DFT results

Formula  Method  Remark  Common logarithm of the limiting high-pressure reaction probability per collision at 100 °C  Common logarithm of the limiting high-pressure reaction probability per collision at 200 °C  Common logarithm of the limiting high-pressure reaction probability per collision at 300 °C  Common logarithm of the limiting high-pressure reaction probability per collision at 400 °C
the gas-phase ligand exchange Rh(C2H5)2Cl + Zn(C2H5)2 → Rh(C2H5)3 + Zn(C2H5)Cl  transition-state theory with Eckart tunneling on ωB97M-V//ωB97X-D3(BJ)  not checked against measurements; overstated, as the saddle lies below the reactants  -0.1  -1.1  -2.2  -3.0
AlH(CH2)(CH3) + HF abstraction channel of the gas-phase F + AlH(CH3)2 reaction  transition-state theory with Eckart tunneling on ωB97M-V//ωB97X-D3(BJ)  in ωB97M-V at 300 °C it's limited by collisions, so only an upper bound; overstated, as the saddle lies below the reactants; the pair may be trapped as a complex  0.0  0.0  0.0  0.0